Calculated properties

r2SCAN+rVV10//rev-vdW-DF2 gives the reaction SiH3N(CH3)2* → N(CH3)2* + SiH3* on Si-terminated TaSi2(10-12) (remark: not checked against measurements) a reaction energy with each species adsorbed separately of -0.28 eV.